DFT results

compound & case & functional & remark & work function of the uncoated surface [eV] \\
\hline
clean aluminum (111) surface & ordered monolayer of the amine C6H7N (R-NH2 → RNH2*, R = phenyl), 3.63 molecules per nm², 1 per cell & BEEF-vdW on rev-vdW-DF2 geometries & not checked against measurements & 4.29 \\